Q: What does PBEsol on r²SCAN+rVV10 geometries give for a polar o-phase (Pca21) ZrO2 (011) film with 8 layers of metal ions and vacuum on both sides (polar axis along c, 2 O per surface replaced by 2 F each, per 38 Å² cell) (remark: not checked against measurements; includes the effect of the field from its faces' net charge; the bare film is only metastable; it may have no barrier to the lower form; only metastable)?
A: The ΔE per O → 2 F exchange vs. the bare slab (HF in, H2O out, negative if favorable) is -2.198 eV.

Q: What does r²SCAN on r²SCAN+rVV10 geometries give for a free-standing (101) film of 12 cation layers cut from polar orthorhombic (Pca21) Hf0.5Zr0.5O2 (polar axis c, Hf and Zr in alternate planes, with 1 × (F⁻ added on the positive face and O replaced by F on the negative face) per 37 Å² cell) (remark: not checked against measurements; the bare film is only metastable)?
A: The E(modified film + released H2O) − E(bare film + consumed HF), per pair of charges added to the faces is -4.667 eV.